- VFeCl6, sheet: RPBE net spin moment 0.38 μ_B/atom